{"compound": "beta-Ga2O3", "space_group": "C2/m, #12", "system": "Mo at the Ga position (Mo_{Ga}), fourfold-coordinated Ga site, charge +1, 2 unpaired electrons, without scattering by free carriers, 1×10²⁰ defects per cm³, averaged over crystal directions", "method": "r²SCAN + T-matrix and Boltzmann transport", "remark": "this method missed its lab check on dopants that give free carriers; the defect's scattering is probably a little low; leaves out scattering by the defect's spin or reorientation", "k_L (T = 200 K) [W/m·K]": 19.1, "k_L (T = 400 K) [W/m·K]": 10.1, "k_L (T = 600 K) [W/m·K]": 7.02}
{"compound": "C", "space_group": "Fd-3m, #227", "system": "substitutional Mg (Mg_{C}), neutral defect with 2 unpaired electrons, concentration 1 × 10²⁰ cm⁻³", "method": "PBEsol (partly with r²SCAN force constants) + T-matrix and Boltzmann transport", "remark": "the same calculation in r2SCAN missed its lab check; leaves out scattering by the defect's spin or reorientation; rough, as its spin state depends on the k-points; sensitive to a small gap between the defect's levels", "k_L (T = 200 K) [W/m·K]": 389, "k_L (T = 400 K) [W/m·K]": 291, "k_L (T = 600 K) [W/m·K]": 289}
{"compound": "cassiterite (SnO2)", "system": "Cr at the Sn position (Cr_{Sn}), neutral charge state, spin moment 2 μ_B, defect density 1×10²⁰ cm⁻³, orientationally averaged", "method": "PBEsol (partly with r²SCAN force constants) + T-matrix and Boltzmann transport", "remark": "the same calculation in r2SCAN missed its lab check; leaves out scattering by the defect's spin or reorientation; sensitive to a small gap between the defect's levels", "k_L (T = 200 K) [W/m·K]": 48.9, "k_L (T = 400 K) [W/m·K]": 23.6, "k_L (T = 600 K) [W/m·K]": 15.5}
{"compound": "3C-SiC", "space_group": "F-43m", "system": "Fe on C's site, charge +3, 3 unpaired electrons, Fe relaxed off the site, like an interstitial beside a vacancy, no free-carrier scattering, 1e20 defects/cm³", "method": "HSE06 (partly with r²SCAN force constants) + T-matrix and Boltzmann transport", "remark": "the same calculation in r2SCAN missed its lab check on dopants that give free carriers; the defect's scattering is probably a little low; leaves out scattering by the defect's spin or reorientation; may not be converged in the phonon mesh; from a small supercell, whose images affect the defect strongly", "k_L (T = 200 K) [W/m·K]": 248, "k_L (T = 400 K) [W/m·K]": 144, "k_L (T = 600 K) [W/m·K]": 107}
{"compound": "wurtzite GaN", "space_group": "P63mc, #186", "system": "B interstitial (B_{i}), charge state +1, free-carrier scattering neglected, defect concentration 1 × 10²⁰ cm⁻³, directionally averaged", "method": "r²SCAN + T-matrix and Boltzmann transport", "remark": "this method missed its lab check on dopants that give free carriers; the defect's scattering is probably a little low", "k_L (T = 200 K) [W/m·K]": 179, "k_L (T = 400 K) [W/m·K]": 95.7, "k_L (T = 600 K) [W/m·K]": 68.5}
{"compound": "zinc-blende GaSb", "space_group": "F-43m", "system": "Cu on Ga's site, charge -2, no free-carrier scattering, 1e20 defects/cm³", "method": "r²SCAN + T-matrix and Boltzmann transport", "remark": "this method missed its lab check on dopants that give free carriers; the defect's scattering is probably a little low", "k_L (T = 200 K) [W/m·K]": 45.1, "k_L (T = 400 K) [W/m·K]": 22.2, "k_L (T = 600 K) [W/m·K]": 14.1}
{"compound": "zinc blende InP", "space_group": "F-43m, #216", "system": "Au interstitial (Au_{i}), net charge +1 per defect, number density 1 x 10^20/cm^3, scattering by free charge carriers excluded", "method": "r²SCAN + T-matrix and Boltzmann transport", "remark": "this method missed its lab check on dopants that give free carriers; the defect's scattering is probably a little low", "k_L (T = 200 K) [W/m·K]": 20.2, "k_L (T = 400 K) [W/m·K]": 12.8, "k_L (T = 600 K) [W/m·K]": 9.56}
{"compound": "ZnInGaO4", "space_group": "R3m", "system": "interstitial Al, ordered model, charge +3, no free-carrier scattering, 1e20 defects/cm³, averaged over directions", "method": "r²SCAN + T-matrix and Boltzmann transport", "remark": "this method missed its lab check on dopants that give free carriers; the defect's scattering is probably a little low; the real, disordered material conducts heat much less well", "k_L (T = 200 K) [W/m·K]": 22.0, "k_L (T = 400 K) [W/m·K]": 11.5, "k_L (T = 600 K) [W/m·K]": 7.97}